{"formula": "Fe2CoNi", "sg": "F222", "xc": "GGA-PBEsol", "DOS within ~0.4 eV of EF [states/eV per atom]": 1.081, "spin polarization near the Fermi level [%]": -28.18, "maximum phonon frequency at Γ (simulation cell) [cm⁻¹]": 327.8, "largest local magnetic moment (spin contribution) [Bohr magnetons]": 2.576}
{"formula": "Ru5GeSi4", "sg": "P4/mmm", "xc": "SevenNet-l3i5 (machine-learned potential)", "remark": "without LO-TO splitting", "maximum zone-center phonon frequency (no LO-TO splitting) [cm⁻¹]": 352}